| Crystal | Case | Theory | Remark | ΔE_IS vs. neutral site + H2(g) [eV] |
|---|---|---|---|---|
| O vacancy close to the SiO2/Si0.25Ge0.75(001) interface, with unstrained Si0.25Ge0.75 | 1.4 Å into the amorphous SiO2 from interface 1, total charge 0, reaction: Si-Si + H2 → Si-H + H-Si | r²SCAN | one path at one site in one model; the reactants have a lower arrangement; not checked against measurements | 0.03 |